crystal  system  functional  remark  result
w-Al0.75Sc0.25N with 12.5% Ge and 4.17% compensating vacancies on the cation sublattice  fully relaxed, one Al28Sc12Ge6N48 SQS, uniform switching through the layered hexagonal (P6_3/mmc) structure  DFT (r2SCAN)  not checked against measurements  polarization switching barrier 164.8 meV per formula unit; energy difference between the reversed and initial states at fixed dopant positions 8.5 meV per formula unit; switched charge density along c divided by two (Ps) 113.2 μC/cm²
wz-AlN with a cation-site La concentration of 8.33%  zero stress, single Al44La4N48 SQS, lowest-energy unconstrained switching path found, 48 f.u. reversed  HSE06 on r²SCAN+rVV10 geometries  not checked against measurements  polarization switching barrier 52.2 meV per formula unit
polar orthorhombic (Pca21) ZrO2 with Sc on 6.25% of the cation sites and compensating vacancies on 1.56% of the O sites  (111) film at -1% biaxial strain, one quasi-random Zr30Sc2O63 cell, lowest unconstrained path found for polarization reversal in 32 formula units  DFT (r2SCAN)  not checked against measurements; its saddle is one of uniform reversal  polarization switching barrier 25.3 meV per formula unit
Hf0.5Zr0.5O2:Ce (Pca2₁, Ce on 6.25% of cation sites)  (111) film with εxx = εyy = +1% in the film plane, one Hf15Zr15Ce2O64 SQS supercell, homogeneous reversal, former spacer layers carrying the polarization afterwards and former polar layers acting as spacers  DFT-PBEsol  not checked against measurements; another path to the same state is lower  polarization switching barrier 76.3 meV per formula unit
polar orthorhombic (Pca21) HfO2 with Sn on 6.25% of the cation sites and uncompensated vacancies on 1.56% of the O sites  stress-free, one quasi-random Hf30Sn2O63 cell, uniform polarization reversal through the tetragonal structure  HSE06 on r²SCAN+rVV10 geometries  not checked against measurements; the tetragonal structure is distorted  polarization switching barrier 65.0 meV per formula unit
wz-GaN with a cation-site Gd concentration of 16.7%  film orientation (0001), +1% biaxial strain, single quasi-random Ga40Gd8N48 supercell, lowest unconstrained path located for switching 48 formula units  HSE06 on r²SCAN+rVV10 geometries  not checked against measurements  polarization switching barrier 80.2 meV per formula unit
Pca21-phase Hf0.5Zr0.5O2 doped with 3.12% La and 3.12% Ga (cation-site basis) and containing 1.56% compensating O vacancies (O-site basis)  stress-free cell, one SQS of composition Hf15Zr15LaGaO63, uniform +P to -P reversal, polar ↔ spacer layers  HSE06 on r²SCAN+rVV10 geometries  not checked against measurements; the band's highest image may be no saddle; may be too low, as this method's own top may lie elsewhere; another path to the same state is lower  polarization switching barrier 37.4 meV per formula unit
layer-doped Pca21 HfO2 (Al cation fraction 6.25%, adjacent cation planes parallel to the ab plane filled in succession, charge compensated by vacancies on 1.56% of the O sublattice)  uniform P → −P switching, O through the cation planes via Pbcm, unstressed Hf30Al2O63 cell  DFT-PBEsol  not checked against measurements  polarization switching barrier 139.5 meV per formula unit; energy difference between the reversed and initial states at fixed dopant positions -0.1 meV per formula unit; switched charge density along c divided by two (Ps) 69.6 μC/cm²